First-principles data

At the SCAN level, Cu₄GeMg₂SSe₇Si (Pm) (remark: doubtful: it includes the strain energy of another functional's geometry) shows a Cu₄Mg₂SiGeS₈–Cu₄Mg₂SiGeSe₈ mixing energy (Amm2 endmembers as reference) of 0.595 meV atom⁻¹.